Calculated properties

compound & space group & theory & B$_{0}$ [GPa] \\
\hline
SrLaPt2P2 & P-6m2 & r²SCAN & 104 \\